Relaxed structures from a DFT study of an adlayer of atomic I on Al-terminated D023-ZrAl3(110)

They can include metastable forms and reference structures, such as a clean host or a free molecule. Learned potentials proposed many of the starting structures, and made any amorphous part.

A slab (Al66IZr18), relaxed in rev-vdW-DF2 with the first 48 atoms held:
85
Lattice="12.1265 0 0 -0.2084 12.1247 0 0 0 25" pbc="T T F"
Al 6.063 0 6
Al 0.993 1.01 6
Al 8.05 2.021 6
Al 2.979 3.031 6
Al 10.036 4.042 6
Al 4.966 5.052 6
Al -0.104 6.062 6
Al 6.952 7.073 6
Al 1.882 8.083 6
Al 8.938 9.094 6
Al 3.869 10.104 6
Al 10.925 11.114 6
Al 3.529 0.505 7.417
Zr 10.662 1.439 7.417
Zr 5.437 2.602 7.417
Al 0.444 3.537 7.417
Al 7.502 4.546 7.417
Zr 2.508 5.481 7.417
Zr 9.41 6.644 7.417
Al 4.416 7.579 7.417
Al 11.474 8.588 7.417
Zr 6.481 9.523 7.417
Zr 1.256 10.685 7.417
Al 8.389 11.62 7.417
Al 6.063 0 8.834
Al 0.993 1.01 8.834
Al 8.05 2.021 8.834
Al 2.979 3.031 8.834
Al 10.036 4.042 8.834
Al 4.966 5.052 8.834
Al -0.104 6.062 8.834
Al 6.952 7.073 8.834
Al 1.882 8.083 8.834
Al 8.938 9.094 8.834
Al 3.869 10.104 8.834
Al 10.925 11.114 8.834
Zr 3.451 0.581 10.25
Al 10.584 1.516 10.25
Al 5.515 2.525 10.25
Zr 0.522 3.46 10.25
Zr 7.423 4.623 10.25
Al 2.43 5.558 10.25
Al 9.488 6.567 10.25
Zr 4.495 7.502 10.25
Zr 11.396 8.665 10.25
Al 6.403 9.599 10.25
Al 1.334 10.608 10.25
Zr 8.467 11.543 10.25
Al 8.051 2.021 11.585
Al 10.037 4.042 11.589
Al -0.102 6.078 11.594
Al 1.867 8.081 11.594
Al 3.868 10.103 11.589
Al 5.855 12.123 11.585
Al 1.005 1.026 11.713
Al 2.968 3.023 11.718
Al 4.973 5.064 11.718
Al 6.937 7.061 11.713
Al 8.953 9.105 11.718
Al 10.914 11.1 11.718
Zr 5.449 2.59 13.045
Zr 2.502 5.488 13.033
Zr 9.406 6.632 13.041
Zr 1.268 10.689 13.041
Zr 10.658 1.439 13.051
Zr 6.482 9.527 13.051
Al 11.45 8.611 13.341
Al 3.47 0.573 13.417
Al 0.506 3.481 13.433
Al 7.432 4.604 13.417
Al 4.474 7.517 13.433
Al 8.463 11.547 13.428
Al 8.052 2.016 14.235
Al 10.017 4.029 14.237
Al 3.881 10.124 14.237
Al 5.86 12.123 14.235
Al 11.966 6.028 14.316
Al 1.915 8.14 14.316
Al 1.008 1.016 14.534
Al 2.974 3.032 14.534
Al 4.965 5.057 14.534
Al 6.947 7.058 14.534
Al 8.983 9.087 14.54
Al 10.933 11.07 14.54
I 0.993 6.971 16.693

A slab (Al66IZr18), relaxed in rev-vdW-DF2 with the first 48 atoms held:
85
Lattice="12.1265 0 0 -0.2084 12.1247 0 0 0 25" pbc="T T F"
Al 6.063 0 6
Al 0.993 1.01 6
Al 8.05 2.021 6
Al 2.979 3.031 6
Al 10.036 4.042 6
Al 4.966 5.052 6
Al -0.104 6.062 6
Al 6.952 7.073 6
Al 1.882 8.083 6
Al 8.938 9.094 6
Al 3.869 10.104 6
Al 10.925 11.114 6
Al 3.529 0.505 7.417
Zr 10.662 1.439 7.417
Zr 5.437 2.602 7.417
Al 0.444 3.537 7.417
Al 7.502 4.546 7.417
Zr 2.508 5.481 7.417
Zr 9.41 6.644 7.417
Al 4.416 7.579 7.417
Al 11.474 8.588 7.417
Zr 6.481 9.523 7.417
Zr 1.256 10.685 7.417
Al 8.389 11.62 7.417
Al 6.063 0 8.834
Al 0.993 1.01 8.834
Al 8.05 2.021 8.834
Al 2.979 3.031 8.834
Al 10.036 4.042 8.834
Al 4.966 5.052 8.834
Al -0.104 6.062 8.834
Al 6.952 7.073 8.834
Al 1.882 8.083 8.834
Al 8.938 9.094 8.834
Al 3.869 10.104 8.834
Al 10.925 11.114 8.834
Zr 3.451 0.581 10.25
Al 10.584 1.516 10.25
Al 5.515 2.525 10.25
Zr 0.522 3.46 10.25
Zr 7.423 4.623 10.25
Al 2.43 5.558 10.25
Al 9.488 6.567 10.25
Zr 4.495 7.502 10.25
Zr 11.396 8.665 10.25
Al 6.403 9.599 10.25
Al 1.334 10.608 10.25
Zr 8.467 11.543 10.25
Al 6.062 0.002 11.591
Al 8.047 2.03 11.59
Al 10.035 4.052 11.572
Al 12.012 6.062 11.572
Al 1.873 8.085 11.59
Al 3.866 10.105 11.591
Al 1.008 1.024 11.72
Al 2.966 3.016 11.72
Al 4.976 5.063 11.721
Al 6.957 7.055 11.72
Al 8.957 9.089 11.72
Al 10.914 11.104 11.721
Zr 10.653 1.461 13.041
Zr 5.44 2.587 13.05
Zr 2.487 5.49 13.042
Zr 1.27 10.683 13.05
Zr 9.411 6.643 13.13
Zr 6.487 9.517 13.066
Al 4.402 7.553 13.345
Al 8.415 11.634 13.345
Al 3.465 0.567 13.402
Al 0.512 3.47 13.434
Al 7.412 4.615 13.392
Al 11.404 8.675 13.391
Al 10.034 4.019 14.213
Al -0.082 6.064 14.212
Al 3.871 10.117 14.249
Al 5.842 12.122 14.249
Al 8.044 2.039 14.254
Al 1.864 8.089 14.254
Al 1.002 1.013 14.54
Al 2.977 3.022 14.54
Al 4.95 5.064 14.532
Al 10.913 11.129 14.532
Al 6.791 7.108 14.568
Al 8.902 9.253 14.569
I 9.006 7.047 16.364

A slab (Al66IZr18), relaxed in rev-vdW-DF2 with the first 48 atoms held:
85
Lattice="12.1265 0 0 -0.2084 12.1247 0 0 0 25" pbc="T T F"
Al 6.063 0 6
Al 0.993 1.01 6
Al 8.05 2.021 6
Al 2.979 3.031 6
Al 10.036 4.042 6
Al 4.966 5.052 6
Al -0.104 6.062 6
Al 6.952 7.073 6
Al 1.882 8.083 6
Al 8.938 9.094 6
Al 3.869 10.104 6
Al 10.925 11.114 6
Al 3.529 0.505 7.417
Zr 10.662 1.439 7.417
Zr 5.437 2.602 7.417
Al 0.444 3.537 7.417
Al 7.502 4.546 7.417
Zr 2.508 5.481 7.417
Zr 9.41 6.644 7.417
Al 4.416 7.579 7.417
Al 11.474 8.588 7.417
Zr 6.481 9.523 7.417
Zr 1.256 10.685 7.417
Al 8.389 11.62 7.417
Al 6.063 0 8.834
Al 0.993 1.01 8.834
Al 8.05 2.021 8.834
Al 2.979 3.031 8.834
Al 10.036 4.042 8.834
Al 4.966 5.052 8.834
Al -0.104 6.062 8.834
Al 6.952 7.073 8.834
Al 1.882 8.083 8.834
Al 8.938 9.094 8.834
Al 3.869 10.104 8.834
Al 10.925 11.114 8.834
Zr 3.451 0.581 10.25
Al 10.584 1.516 10.25
Al 5.515 2.525 10.25
Zr 0.522 3.46 10.25
Zr 7.423 4.623 10.25
Al 2.43 5.558 10.25
Al 9.488 6.567 10.25
Zr 4.495 7.502 10.25
Zr 11.396 8.665 10.25
Al 6.403 9.599 10.25
Al 1.334 10.608 10.25
Zr 8.467 11.543 10.25
Al 8.049 2.02 11.589
Al 10.036 4.04 11.585
Al -0.103 6.062 11.585
Al 1.883 8.084 11.589
Al 3.871 10.12 11.595
Al 5.839 12.122 11.595
Al 1.008 1.022 11.718
Al 2.969 3.016 11.718
Al 4.978 5.067 11.713
Al 6.94 7.065 11.718
Al 8.946 9.105 11.718
Al 10.91 11.102 11.713
Zr 5.449 2.605 13.041
Zr 9.422 6.631 13.045
Zr 6.475 9.529 13.032
Zr 1.254 10.673 13.041
Zr 10.663 1.444 13.051
Zr 2.504 5.48 13.051
Al 3.505 0.528 13.341
Al 0.518 3.464 13.428
Al 7.443 4.614 13.417
Al 4.479 7.522 13.433
Al 11.405 8.645 13.417
Al 8.447 11.559 13.433
Al 8.062 2.039 14.237
Al 10.041 4.039 14.236
Al -0.102 6.057 14.236
Al 1.864 8.07 14.237
Al 6.096 0.054 14.318
Al 3.815 10.07 14.318
Al 1.038 1.003 14.54
Al 2.987 2.987 14.54
Al 4.98 5.056 14.534
Al 6.947 7.073 14.534
Al 8.938 9.098 14.534
Al 10.921 11.1 14.534
I 4.947 11.03 16.699

A slab (Al66I3Zr18), relaxed in rev-vdW-DF2 with the first 48 atoms held:
87
Lattice="12.1265 0 0 -0.2084 12.1247 0 0 0 25" pbc="T T F"
Al 6.063 0 6
Al 0.993 1.01 6
Al 8.05 2.021 6
Al 2.979 3.031 6
Al 10.036 4.042 6
Al 4.966 5.052 6
Al -0.104 6.062 6
Al 6.952 7.073 6
Al 1.882 8.083 6
Al 8.938 9.094 6
Al 3.869 10.104 6
Al 10.925 11.114 6
Al 3.529 0.505 7.417
Zr 10.662 1.439 7.417
Zr 5.437 2.602 7.417
Al 0.444 3.537 7.417
Al 7.502 4.546 7.417
Zr 2.508 5.481 7.417
Zr 9.41 6.644 7.417
Al 4.416 7.579 7.417
Al 11.474 8.588 7.417
Zr 6.481 9.523 7.417
Zr 1.256 10.685 7.417
Al 8.389 11.62 7.417
Al 6.063 0 8.834
Al 0.993 1.01 8.834
Al 8.05 2.021 8.834
Al 2.979 3.031 8.834
Al 10.036 4.042 8.834
Al 4.966 5.052 8.834
Al -0.104 6.062 8.834
Al 6.952 7.073 8.834
Al 1.882 8.083 8.834
Al 8.938 9.094 8.834
Al 3.869 10.104 8.834
Al 10.925 11.114 8.834
Zr 3.451 0.581 10.25
Al 10.584 1.516 10.25
Al 5.515 2.525 10.25
Zr 0.522 3.46 10.25
Zr 7.423 4.623 10.25
Al 2.43 5.558 10.25
Al 9.488 6.567 10.25
Zr 4.495 7.502 10.25
Zr 11.396 8.665 10.25
Al 6.403 9.599 10.25
Al 1.334 10.608 10.25
Zr 8.467 11.543 10.25
Al 6.063 0 11.586
Al 8.05 2.021 11.586
Al 10.036 4.042 11.586
Al -0.104 6.062 11.586
Al 1.882 8.083 11.586
Al 3.869 10.104 11.586
Al 1.003 1.021 11.705
Al 2.969 3.021 11.705
Al 4.976 5.062 11.705
Al 6.942 7.062 11.705
Al 8.948 9.104 11.704
Al 10.915 11.104 11.704
Zr 10.651 1.45 13.046
Zr 5.448 2.591 13.045
Zr 2.498 5.492 13.046
Zr 9.421 6.633 13.045
Zr 6.47 9.533 13.046
Zr 1.267 10.674 13.045
Al 3.447 0.585 13.369
Al 0.527 3.455 13.37
Al 7.42 4.627 13.369
Al 4.5 7.497 13.37
Al 11.392 8.668 13.37
Al 8.473 11.538 13.371
Al 6.063 0.001 14.238
Al 8.049 2.021 14.238
Al 10.036 4.042 14.238
Al -0.104 6.063 14.238
Al 1.882 8.084 14.238
Al 3.868 10.104 14.238
Al 0.951 0.963 14.581
Al 3.025 3.074 14.58
Al 4.924 5.006 14.58
Al 6.999 7.116 14.58
Al 8.898 9.049 14.58
Al 10.969 11.156 14.579
I 1.976 2.031 16.91
I 5.949 6.072 16.91
I 9.921 10.116 16.909

A slab (Al66I3Zr18), relaxed in rev-vdW-DF2 with the first 48 atoms held:
87
Lattice="12.1265 0 0 -0.2084 12.1247 0 0 0 25" pbc="T T F"
Al 6.063 0 6
Al 0.993 1.01 6
Al 8.05 2.021 6
Al 2.979 3.031 6
Al 10.036 4.042 6
Al 4.966 5.052 6
Al -0.104 6.062 6
Al 6.952 7.073 6
Al 1.882 8.083 6
Al 8.938 9.094 6
Al 3.869 10.104 6
Al 10.925 11.114 6
Al 3.529 0.505 7.417
Zr 10.662 1.439 7.417
Zr 5.437 2.602 7.417
Al 0.444 3.537 7.417
Al 7.502 4.546 7.417
Zr 2.508 5.481 7.417
Zr 9.41 6.644 7.417
Al 4.416 7.579 7.417
Al 11.474 8.588 7.417
Zr 6.481 9.523 7.417
Zr 1.256 10.685 7.417
Al 8.389 11.62 7.417
Al 6.063 0 8.834
Al 0.993 1.01 8.834
Al 8.05 2.021 8.834
Al 2.979 3.031 8.834
Al 10.036 4.042 8.834
Al 4.966 5.052 8.834
Al -0.104 6.062 8.834
Al 6.952 7.073 8.834
Al 1.882 8.083 8.834
Al 8.938 9.094 8.834
Al 3.869 10.104 8.834
Al 10.925 11.114 8.834
Zr 3.451 0.581 10.25
Al 10.584 1.516 10.25
Al 5.515 2.525 10.25
Zr 0.522 3.46 10.25
Zr 7.423 4.623 10.25
Al 2.43 5.558 10.25
Al 9.488 6.567 10.25
Zr 4.495 7.502 10.25
Zr 11.396 8.665 10.25
Al 6.403 9.599 10.25
Al 1.334 10.608 10.25
Zr 8.467 11.543 10.25
Al 6.061 -0.001 11.584
Al 8.05 2.023 11.585
Al 10.053 4.045 11.594
Al -0.093 6.084 11.587
Al 1.861 8.072 11.587
Al 3.865 10.087 11.594
Al 1 1.028 11.694
Al 2.965 3.036 11.703
Al 4.961 5.066 11.703
Al 6.935 7.066 11.694
Al 8.958 9.108 11.727
Al 10.91 11.095 11.727
Zr 10.645 1.433 13.045
Zr 5.446 2.593 13.033
Zr 9.401 6.631 13.036
Zr 6.487 9.54 13.045
Zr 1.268 10.694 13.036
Zr 2.489 5.5 13.123
Al 3.44 0.595 13.357
Al 0.518 3.427 13.36
Al 7.409 4.633 13.357
Al 4.528 7.507 13.36
Al 11.465 8.596 13.359
Al 8.453 11.558 13.42
Al 6.063 0.014 14.234
Al 8.035 2.021 14.234
Al 9.976 4 14.244
Al 11.871 5.946 14.231
Al 1.996 8.236 14.231
Al 3.909 10.165 14.244
Al 8.992 9.104 14.543
Al 10.915 11.059 14.543
Al 0.926 0.94 14.578
Al 3.043 3.034 14.563
Al 4.965 4.989 14.562
Al 7.021 7.14 14.578
I 1.6 6.374 16.255
I 1.954 2.068 16.903
I 5.911 6.093 16.903

A slab (Al66I3Zr18), relaxed in rev-vdW-DF2 with the first 48 atoms held:
87
Lattice="12.1265 0 0 -0.2084 12.1247 0 0 0 25" pbc="T T F"
Al 6.063 0 6
Al 0.993 1.01 6
Al 8.05 2.021 6
Al 2.979 3.031 6
Al 10.036 4.042 6
Al 4.966 5.052 6
Al -0.104 6.062 6
Al 6.952 7.073 6
Al 1.882 8.083 6
Al 8.938 9.094 6
Al 3.869 10.104 6
Al 10.925 11.114 6
Al 3.529 0.505 7.417
Zr 10.662 1.439 7.417
Zr 5.437 2.602 7.417
Al 0.444 3.537 7.417
Al 7.502 4.546 7.417
Zr 2.508 5.481 7.417
Zr 9.41 6.644 7.417
Al 4.416 7.579 7.417
Al 11.474 8.588 7.417
Zr 6.481 9.523 7.417
Zr 1.256 10.685 7.417
Al 8.389 11.62 7.417
Al 6.063 0 8.834
Al 0.993 1.01 8.834
Al 8.05 2.021 8.834
Al 2.979 3.031 8.834
Al 10.036 4.042 8.834
Al 4.966 5.052 8.834
Al -0.104 6.062 8.834
Al 6.952 7.073 8.834
Al 1.882 8.083 8.834
Al 8.938 9.094 8.834
Al 3.869 10.104 8.834
Al 10.925 11.114 8.834
Zr 3.451 0.581 10.25
Al 10.584 1.516 10.25
Al 5.515 2.525 10.25
Zr 0.522 3.46 10.25
Zr 7.423 4.623 10.25
Al 2.43 5.558 10.25
Al 9.488 6.567 10.25
Zr 4.495 7.502 10.25
Zr 11.396 8.665 10.25
Al 6.403 9.599 10.25
Al 1.334 10.608 10.25
Zr 8.467 11.543 10.25
Al 6.062 0.004 11.59
Al 8.052 2.042 11.595
Al 10.019 4.036 11.596
Al 12.021 6.058 11.589
Al 1.885 8.081 11.584
Al 3.87 10.105 11.587
Al 0.997 1.019 11.7
Al 2.968 3.022 11.698
Al 4.98 5.062 11.701
Al 6.945 7.06 11.701
Al 8.95 9.108 11.719
Al 10.915 11.107 11.723
Zr 10.652 1.446 13.025
Zr 5.435 2.592 13.03
Zr 2.51 5.487 13.04
Zr 9.429 6.644 13.04
Zr 6.472 9.53 13.046
Zr 1.271 10.669 13.043
Al 7.452 4.6 13.323
Al 3.433 0.587 13.373
Al 0.529 3.447 13.377
Al 4.517 7.485 13.376
Al 11.427 8.646 13.413
Al 8.441 11.571 13.421
Al -0.081 6.071 14.236
Al 1.901 8.078 14.232
Al 3.871 10.1 14.239
Al 5.819 12.116 14.236
Al 7.979 1.988 14.306
Al 10.089 4.1 14.31
Al 8.965 9.116 14.528
Al 10.906 11.104 14.527
Al 0.921 0.939 14.581
Al 3.023 3.07 14.581
Al 4.937 4.984 14.575
Al 7.041 7.128 14.579
I 9.184 2.885 16.656
I 1.948 2.022 16.904
I 5.99 6.056 16.885

A slab (Al66I3Zr18), relaxed in rev-vdW-DF2 with the first 48 atoms held:
87
Lattice="12.1265 0 0 -0.2084 12.1247 0 0 0 25" pbc="T T F"
Al 6.063 0 6
Al 0.993 1.01 6
Al 8.05 2.021 6
Al 2.979 3.031 6
Al 10.036 4.042 6
Al 4.966 5.052 6
Al -0.104 6.062 6
Al 6.952 7.073 6
Al 1.882 8.083 6
Al 8.938 9.094 6
Al 3.869 10.104 6
Al 10.925 11.114 6
Al 3.529 0.505 7.417
Zr 10.662 1.439 7.417
Zr 5.437 2.602 7.417
Al 0.444 3.537 7.417
Al 7.502 4.546 7.417
Zr 2.508 5.481 7.417
Zr 9.41 6.644 7.417
Al 4.416 7.579 7.417
Al 11.474 8.588 7.417
Zr 6.481 9.523 7.417
Zr 1.256 10.685 7.417
Al 8.389 11.62 7.417
Al 6.063 0 8.834
Al 0.993 1.01 8.834
Al 8.05 2.021 8.834
Al 2.979 3.031 8.834
Al 10.036 4.042 8.834
Al 4.966 5.052 8.834
Al -0.104 6.062 8.834
Al 6.952 7.073 8.834
Al 1.882 8.083 8.834
Al 8.938 9.094 8.834
Al 3.869 10.104 8.834
Al 10.925 11.114 8.834
Zr 3.451 0.581 10.25
Al 10.584 1.516 10.25
Al 5.515 2.525 10.25
Zr 0.522 3.46 10.25
Zr 7.423 4.623 10.25
Al 2.43 5.558 10.25
Al 9.488 6.567 10.25
Zr 4.495 7.502 10.25
Zr 11.396 8.665 10.25
Al 6.403 9.599 10.25
Al 1.334 10.608 10.25
Zr 8.467 11.543 10.25
Al 8.045 2.022 11.59
Al 10.035 4.04 11.587
Al -0.102 6.06 11.584
Al 1.886 8.085 11.589
Al 3.874 10.121 11.595
Al 5.834 12.122 11.595
Al 1.006 1.018 11.701
Al 2.97 3.017 11.701
Al 4.975 5.064 11.698
Al 6.944 7.069 11.7
Al 8.946 9.104 11.723
Al 10.911 11.102 11.719
Zr 10.655 1.448 13.046
Zr 5.447 2.604 13.03
Zr 2.503 5.48 13.04
Zr 9.426 6.629 13.043
Zr 6.474 9.533 13.025
Zr 1.256 10.666 13.04
Al 3.474 0.553 13.324
Al 0.538 3.439 13.376
Al 7.418 4.64 13.373
Al 4.508 7.495 13.377
Al 11.415 8.634 13.413
Al 8.439 11.569 13.421
Al 8.057 2.057 14.236
Al 10.04 4.04 14.239
Al -0.098 6.043 14.231
Al 1.874 8.06 14.236
Al 6.095 0.071 14.306
Al 3.812 10.051 14.311
Al 8.947 9.113 14.527
Al 10.903 11.087 14.528
Al 0.94 0.921 14.579
Al 3.047 3.061 14.575
Al 4.928 5.008 14.581
Al 7.021 7.146 14.582
I 5.006 10.981 16.659
I 1.991 1.993 16.885
I 5.957 6.1 16.904

A slab (Al66I4Zr18), relaxed in rev-vdW-DF2 with the first 48 atoms held:
88
Lattice="12.1265 0 0 -0.2084 12.1247 0 0 0 25" pbc="T T F"
Al 6.063 0 6
Al 0.993 1.01 6
Al 8.05 2.021 6
Al 2.979 3.031 6
Al 10.036 4.042 6
Al 4.966 5.052 6
Al -0.104 6.062 6
Al 6.952 7.073 6
Al 1.882 8.083 6
Al 8.938 9.094 6
Al 3.869 10.104 6
Al 10.925 11.114 6
Al 3.529 0.505 7.417
Zr 10.662 1.439 7.417
Zr 5.437 2.602 7.417
Al 0.444 3.537 7.417
Al 7.502 4.546 7.417
Zr 2.508 5.481 7.417
Zr 9.41 6.644 7.417
Al 4.416 7.579 7.417
Al 11.474 8.588 7.417
Zr 6.481 9.523 7.417
Zr 1.256 10.685 7.417
Al 8.389 11.62 7.417
Al 6.063 0 8.834
Al 0.993 1.01 8.834
Al 8.05 2.021 8.834
Al 2.979 3.031 8.834
Al 10.036 4.042 8.834
Al 4.966 5.052 8.834
Al -0.104 6.062 8.834
Al 6.952 7.073 8.834
Al 1.882 8.083 8.834
Al 8.938 9.094 8.834
Al 3.869 10.104 8.834
Al 10.925 11.114 8.834
Zr 3.451 0.581 10.25
Al 10.584 1.516 10.25
Al 5.515 2.525 10.25
Zr 0.522 3.46 10.25
Zr 7.423 4.623 10.25
Al 2.43 5.558 10.25
Al 9.488 6.567 10.25
Zr 4.495 7.502 10.25
Zr 11.396 8.665 10.25
Al 6.403 9.599 10.25
Al 1.334 10.608 10.25
Zr 8.467 11.543 10.25
Al 6.08 0.005 11.594
Al 8.062 2.046 11.588
Al 10.011 4.029 11.588
Al 12.018 6.046 11.594
Al 1.883 8.081 11.585
Al 3.87 10.103 11.585
Al 0.987 1.024 11.705
Al 2.961 3.023 11.697
Al 4.981 5.062 11.7
Al 6.942 7.057 11.7
Al 8.946 9.112 11.697
Al 10.911 11.12 11.705
Zr 5.425 2.587 13.033
Zr 2.514 5.496 13.043
Zr 9.424 6.656 13.033
Zr 6.466 9.516 13.043
Zr 1.269 10.672 13.037
Zr 10.64 1.461 13.119
Al 7.461 4.585 13.325
Al 3.438 0.584 13.358
Al 0.551 3.464 13.357
Al 4.512 7.484 13.384
Al 11.393 8.677 13.358
Al 8.464 11.514 13.358
Al 7.883 1.898 14.229
Al 10.156 4.21 14.229
Al -0.057 6.128 14.242
Al 1.896 8.094 14.234
Al 3.858 10.09 14.234
Al 5.79 12.077 14.242
Al 0.986 0.949 14.564
Al 3.022 3.072 14.573
Al 4.946 4.988 14.571
Al 7.016 7.094 14.57
Al 8.898 9.05 14.573
Al 10.986 11.122 14.564
I 9.708 2.377 16.245
I 1.934 2.037 16.912
I 6.021 6.002 16.901
I 9.914 10.155 16.912

A slab (Al66I4Zr18), relaxed in rev-vdW-DF2 with the first 48 atoms held:
88
Lattice="12.1265 0 0 -0.2084 12.1247 0 0 0 25" pbc="T T F"
Al 6.063 0 6
Al 0.993 1.01 6
Al 8.05 2.021 6
Al 2.979 3.031 6
Al 10.036 4.042 6
Al 4.966 5.052 6
Al -0.104 6.062 6
Al 6.952 7.073 6
Al 1.882 8.083 6
Al 8.938 9.094 6
Al 3.869 10.104 6
Al 10.925 11.114 6
Al 3.529 0.505 7.417
Zr 10.662 1.439 7.417
Zr 5.437 2.602 7.417
Al 0.444 3.537 7.417
Al 7.502 4.546 7.417
Zr 2.508 5.481 7.417
Zr 9.41 6.644 7.417
Al 4.416 7.579 7.417
Al 11.474 8.588 7.417
Zr 6.481 9.523 7.417
Zr 1.256 10.685 7.417
Al 8.389 11.62 7.417
Al 6.063 0 8.834
Al 0.993 1.01 8.834
Al 8.05 2.021 8.834
Al 2.979 3.031 8.834
Al 10.036 4.042 8.834
Al 4.966 5.052 8.834
Al -0.104 6.062 8.834
Al 6.952 7.073 8.834
Al 1.882 8.083 8.834
Al 8.938 9.094 8.834
Al 3.869 10.104 8.834
Al 10.925 11.114 8.834
Zr 3.451 0.581 10.25
Al 10.584 1.516 10.25
Al 5.515 2.525 10.25
Zr 0.522 3.46 10.25
Zr 7.423 4.623 10.25
Al 2.43 5.558 10.25
Al 9.488 6.567 10.25
Zr 4.495 7.502 10.25
Zr 11.396 8.665 10.25
Al 6.403 9.599 10.25
Al 1.334 10.608 10.25
Zr 8.467 11.543 10.25
Al 6.065 0.004 11.592
Al 8.054 2.038 11.598
Al 10.019 4.036 11.598
Al 12.018 6.061 11.592
Al 1.882 8.082 11.586
Al 3.87 10.104 11.586
Al 0.998 1.018 11.703
Al 2.967 3.022 11.7
Al 4.979 5.062 11.705
Al 6.942 7.059 11.705
Al 8.947 9.106 11.7
Al 10.917 11.109 11.703
Zr 10.656 1.445 13.019
Zr 5.437 2.589 13.035
Zr 2.504 5.49 13.046
Zr 9.423 6.644 13.035
Zr 6.471 9.527 13.046
Zr 1.269 10.672 13.041
Al 7.456 4.591 13.326
Al 3.44 0.584 13.374
Al 0.522 3.456 13.379
Al 4.508 7.489 13.379
Al 11.393 8.676 13.375
Al 8.472 11.543 13.379
Al -0.092 6.087 14.241
Al 1.886 8.083 14.235
Al 3.868 10.1 14.235
Al 5.83 12.112 14.242
Al 7.987 1.971 14.309
Al 10.084 4.105 14.309
Al 0.943 0.966 14.576
Al 3.02 3.071 14.582
Al 4.939 4.985 14.574
Al 7.019 7.101 14.575
Al 8.899 9.052 14.581
Al 10.969 11.165 14.576
I 9.205 2.872 16.65
I 1.963 2.037 16.911
I 5.978 6.043 16.892
I 9.915 10.126 16.91

A slab (Al66I4Zr18), relaxed in rev-vdW-DF2 with the first 48 atoms held:
88
Lattice="12.1265 0 0 -0.2084 12.1247 0 0 0 25" pbc="T T F"
Al 6.063 0 6
Al 0.993 1.01 6
Al 8.05 2.021 6
Al 2.979 3.031 6
Al 10.036 4.042 6
Al 4.966 5.052 6
Al -0.104 6.062 6
Al 6.952 7.073 6
Al 1.882 8.083 6
Al 8.938 9.094 6
Al 3.869 10.104 6
Al 10.925 11.114 6
Al 3.529 0.505 7.417
Zr 10.662 1.439 7.417
Zr 5.437 2.602 7.417
Al 0.444 3.537 7.417
Al 7.502 4.546 7.417
Zr 2.508 5.481 7.417
Zr 9.41 6.644 7.417
Al 4.416 7.579 7.417
Al 11.474 8.588 7.417
Zr 6.481 9.523 7.417
Zr 1.256 10.685 7.417
Al 8.389 11.62 7.417
Al 6.063 0 8.834
Al 0.993 1.01 8.834
Al 8.05 2.021 8.834
Al 2.979 3.031 8.834
Al 10.036 4.042 8.834
Al 4.966 5.052 8.834
Al -0.104 6.062 8.834
Al 6.952 7.073 8.834
Al 1.882 8.083 8.834
Al 8.938 9.094 8.834
Al 3.869 10.104 8.834
Al 10.925 11.114 8.834
Zr 3.451 0.581 10.25
Al 10.584 1.516 10.25
Al 5.515 2.525 10.25
Zr 0.522 3.46 10.25
Zr 7.423 4.623 10.25
Al 2.43 5.558 10.25
Al 9.488 6.567 10.25
Zr 4.495 7.502 10.25
Zr 11.396 8.665 10.25
Al 6.403 9.599 10.25
Al 1.334 10.608 10.25
Zr 8.467 11.543 10.25
Al 6.078 0.002 11.593
Al 8.061 2.041 11.583
Al 10.016 4.034 11.585
Al -0.103 6.065 11.595
Al 1.865 8.081 11.591
Al 3.868 10.106 11.588
Al 0.988 1.025 11.701
Al 2.963 3.027 11.694
Al 4.979 5.064 11.721
Al 6.937 7.056 11.719
Al 8.95 9.11 11.696
Al 10.911 11.115 11.702
Zr 5.431 2.586 13.034
Zr 2.517 5.495 13.022
Zr 9.413 6.647 13.03
Zr 6.469 9.515 13.045
Zr 1.267 10.685 13.028
Zr 10.645 1.45 13.126
Al 11.421 8.641 13.315
Al 3.441 0.596 13.36
Al 0.553 3.469 13.37
Al 7.483 4.551 13.362
Al 4.475 7.516 13.43
Al 8.469 11.504 13.361
Al 7.909 1.911 14.228
Al 10.112 4.17 14.225
Al 3.864 10.122 14.236
Al 5.804 12.084 14.243
Al 12.019 6.08 14.311
Al 1.912 8.144 14.309
Al 5.005 5.06 14.533
Al 6.944 7.016 14.533
Al 1.002 0.947 14.566
Al 3.048 3.105 14.575
Al 8.885 9.007 14.571
Al 11.007 11.094 14.556
I 9.781 2.303 16.251
I 1.004 6.977 16.7
I 1.929 2.075 16.904
I 9.913 10.13 16.885
